Calculated properties

At the HSE06 on r2SCAN geometries level, a Zn atom (with a share of the trapped electrons; neighbours O at 2.00, 2.11 and 2.12 Å; nearest metal Zn at 2.53 Å; 1.54 Å from the defect) at an O vacancy holding one H (charge -1; as H on metal; the missing O was bonded to 3 In and 1 Zn; nearest metals Zn at 1.5 Å, Zn at 1.7 Å, Zn at 1.8 Å, Zn at 2.4 Å and Zn at 3.2 Å) in non-crystalline InGaZnO4 (remark: such values missed their lab check; a learned potential made the glass; metals trap two of the electrons, and in HSE06 such forms are almost never as stable as charge +1; includes a lasting rearrangement of the glass) shows a ⁶⁷Zn quadrupolar coupling constant C_Q of -14.8 MHz and a quadrupolar asymmetry of 0.51.